Calculations on CsScF4 (space group I-4m2, #119) (at the lattice parameters of CsGaF4) with DFT (PBEsol) yield a VRH shear modulus G of 9.41 GPa, a Hill-averaged Young's modulus of 25.00 GPa, an elastic tensor component C11 of 43.01 GPa, an elastic tensor component C12 of 16.99 GPa, an elastic tensor component C13 of 18.80 GPa and an elastic tensor component C33 of 27.26 GPa. With DFT (PBEsol), we obtain for Cu2ScAlO4 (space group P-3m1, #164) a VRH shear modulus G of 56.46 GPa, a Hill-averaged Young's modulus of 151.5 GPa, an elastic tensor component C11 of 230.8 GPa, an elastic tensor component C12 of 79.25 GPa and an elastic tensor component C13 of 108.0 GPa.